BrCs2IO8 (No. 119), +1.5% (001) biaxial strain, out-of-plane dimension fixed; DFT (LDA); theoretical Eg: 2.64 eV